crystal	symmetry	case	functional	remark	result
tetragonal Al2 Mn1 V1	P4/mmm, tetragonal	(001) in-plane biaxial strain of -1.5%	SevenNet-0 (machine-learned potential)	-	strain energy per atom 2.364 meV atom⁻¹; direction-averaged in-plane stress σip (positive for tension) -1.918 GPa
cubic Co1 Cr3	Pm-3n, cubic	ε_[001] = -0.8%, uniaxial	DFT (LDA)	doubtful	strain energy per atom 0.973 meV atom⁻¹; σ (uniaxial, tension positive) -3.743 GPa
NaCaLuH6	P-6	+1.6% biaxial strain in the (11-20) plane	optB86b-vdW	-	strain energy per atom 1.792 meV atom⁻¹; direction-averaged in-plane stress σip (positive for tension) 1.865 GPa
C4H4GaI3N2	P-1	-1.2% biaxial strain in the (010) plane	rVV10	-	strain energy per atom 0.471 meV atom⁻¹; direction-averaged in-plane stress σip (positive for tension) -0.343 GPa
ZnCN2	R-3m	-1% uniaxial strain along [1-100]	vdW-DF2	-	strain energy per atom 0.348 meV atom⁻¹; σ (uniaxial, tension positive) -0.947 GPa
orthorhombic Al4 Mn2 Ni1 Pd1	Pmmm, orthorhombic	(001) in-plane biaxial strain of +4.5%	MACE-MPA-0 (machine-learned potential)	-	strain energy per atom 27.16 meV atom⁻¹; direction-averaged in-plane stress σip (positive for tension) 7.118 GPa
monoclinic Ag2 Li7 Mg5 Ni4	Cm, monoclinic	+1% (001) biaxial strain, out-of-plane dimension fixed	PET-OMAD-S (machine-learned potential)	-	strain energy per atom 1.092 meV atom⁻¹; direction-averaged in-plane stress σip (positive for tension) 1.156 GPa
monoclinic C3 Ge3 Si4	Cm, monoclinic	(100) in-plane biaxial strain of +0.5%	GFN1-xTB (tight binding)	-	strain energy per atom 0.477 meV atom⁻¹; direction-averaged in-plane stress σip (positive for tension) 1.083 GPa
monoclinic Br1 I2 Pt1	C2/c, monoclinic	(001) in-plane biaxial strain of -2%	DFT (r2SCAN)	-	strain energy per atom 2.307 meV atom⁻¹; direction-averaged in-plane stress σip (positive for tension) -0.562 GPa
Pb4MgS3Se2	I4mm	+4.5% shear strain between [100] and [001]	DFT (PBEsol)	-	strain energy per atom 1.702 meV atom⁻¹; shear stress τ 0.453 GPa
AuVF6	R-3	+2% uniaxial strain along [0001]	MACE-MPA-0 (machine-learned potential)	-	strain energy per atom 0.111 meV atom⁻¹; σ (uniaxial, tension positive) 0.062 GPa
monoclinic Cd1 I3 Li1	C2/m, monoclinic	ε_[100] = +0.8%, uniaxial	rev-vdW-DF2	-	strain energy per atom 0.126 meV atom⁻¹; σ (uniaxial, tension positive) 0.137 GPa
4H-Ag	P63/mmc	+3% shear strain between [1-100] and [11-20]	GFN1-xTB (tight binding)	-	strain energy per atom 1.722 meV atom⁻¹; shear stress τ 0.884 GPa
monoclinic As3 W1 Y1	P2_1/m, monoclinic	(001) in-plane biaxial strain of -0.5%	MACE-MPA-0 (machine-learned potential)	-	strain energy per atom 0.124 meV atom⁻¹; direction-averaged in-plane stress σip (positive for tension) -0.134 GPa
trigonal Hg7 Mg1 S4 Se4	P3m1, trigonal	(11-20) in-plane biaxial strain of -1.2%	DFT (PBEsol)	-	strain energy per atom 1.633 meV atom⁻¹; direction-averaged in-plane stress σip (positive for tension) -0.770 GPa
cubic Cl6 Cs1 Na1 Rb1 Y1	F-43m, cubic	(001) in-plane biaxial strain of -2.4%	MACE-MPA-0 (machine-learned potential)	-	strain energy per atom 5.519 meV atom⁻¹; direction-averaged in-plane stress σip (positive for tension) -1.220 GPa
36H-carborundum	P3m1, trigonal	(0001) in-plane biaxial strain of -0.75%	r²SCAN+D3(BJ)	-	strain energy per atom 2.319 meV atom⁻¹; direction-averaged in-plane stress σip (positive for tension) -4.914 GPa
trigonal Bi2 Zn1	P-3m1, trigonal	+1.8% shear deformation between [1-100] and [0001]	optB88-vdW	doubtful	strain energy per atom -0.357 meV atom⁻¹
monoclinic Al5 As7 Ga3 P1	Pm, monoclinic	ε_[001] = -1.6%, uniaxial	PET-OMAD-S (machine-learned potential)	-	strain energy per atom 2.021 meV atom⁻¹; σ (uniaxial, tension positive) -1.809 GPa
monoclinic S4 Se1 Ti1	P2/m, monoclinic	(100) in-plane biaxial strain of -2.4%	DFT (LDA)	doubtful: it relaxed to a cell whose proportions differ from the given one's by over 8%	strain energy per atom 12.00 meV atom⁻¹; direction-averaged in-plane stress σip (positive for tension) -4.414 GPa
Fr3KBr4	Cmmm	-1.5% uniaxial strain along [010]	DFT (PBEsol)	-	strain energy per atom 1.128 meV atom⁻¹; σ (uniaxial, tension positive) -0.501 GPa
trigonal Co9 Fe2 Pd1	P3m1, trigonal	ε_[0001] = -2%, uniaxial	EAM (force field)	-	strain energy per atom 3.635 meV atom⁻¹; σ (uniaxial, tension positive) -5.059 GPa
ScZr2Rh4Zn	R-3m	-1.5% biaxial strain in the (11-20) plane	PET-MAD-S 1.6 (machine-learned potential)	-	strain energy per atom 5.431 meV atom⁻¹; direction-averaged in-plane stress σip (positive for tension) -3.669 GPa
trigonal Cs1 F6 Li1 Zr1	P312, trigonal	+3% (0001) biaxial strain, out-of-plane dimension fixed	PET-MAD-S 1.6 (machine-learned potential)	-	strain energy per atom 6.266 meV atom⁻¹; direction-averaged in-plane stress σip (positive for tension) 1.680 GPa
tetragonal Ba1 Co4 P8 Sr1	P4/mmm, tetragonal	+3% (001) biaxial strain, out-of-plane dimension fixed	DFT (r2SCAN)	doubtful	strain energy per atom 23.25 meV atom⁻¹
trigonal Ba1 O9 Sr2 Ti3	P-3m1, trigonal	(0001) in-plane biaxial strain of +0.8%	rigid-ion Morse (force field)	-	strain energy per atom 1.876 meV atom⁻¹; direction-averaged in-plane stress σip (positive for tension) 2.963 GPa
TiRh	P4/mmm	+3% shear strain between [100] and [001]	MACE-MPA-0 (machine-learned potential)	-	strain energy per atom 2.013 meV atom⁻¹; shear stress τ 1.449 GPa
tetragonal Ru1 Ta3	P4/mmm, tetragonal	(001) in-plane biaxial strain of -0.75%	MACE-MPA-0 (machine-learned potential)	-	strain energy per atom 2.668 meV atom⁻¹; direction-averaged in-plane stress σip (positive for tension) -3.323 GPa
SiGeO4	I-4	+1.8% shear strain between [100] and [001]	SevenNet-l3i5 (machine-learned potential)	-	strain energy per atom 0.393 meV atom⁻¹; shear stress τ 0.430 GPa
rhombohedral Cl2 F1 La1	R3m, rhombohedral	ε_[1-100] = +1%, uniaxial	PET-MAD-S 1.6+D3(BJ) (machine-learned potential)	-	strain energy per atom 0.558 meV atom⁻¹; σ (uniaxial, tension positive) 0.770 GPa
rhombohedral As6 In7 N1	R3m, rhombohedral	+1.6% (0001) biaxial strain, out-of-plane dimension fixed	DFT (PBEsol)	-	strain energy per atom 5.365 meV atom⁻¹; direction-averaged in-plane stress σip (positive for tension) 2.058 GPa
tetragonal Au4 Co1 Ru4	I4/mmm, tetragonal	-3.6% (100) biaxial strain, out-of-plane dimension fixed	HISS	doubtful	strain energy per atom 50.05 meV atom⁻¹; direction-averaged in-plane stress σip (positive for tension) -15.36 GPa